{"compound": "Bi5TiNbWO15", "space_group": "C2", "method": "r2SCAN shifted to the HSE06 gap", "refractive index along the b axis at 589 nm": 2.42, "index of refraction at 589 nm approximately perpendicular to the bc-plane": 2.45, "n (λ = 589 nm, E at 7° to c)": 2.47}
{"compound": "TcH₆F₁₂", "space_group": "R3̄, no. 148", "method": "r2SCAN+rVV10 shifted to the HSE06 gap", "index of refraction at 589 nm for light polarized perpendicular to the c-axis": 1.56, "index of refraction along c at a wavelength of 589 nm": 1.53}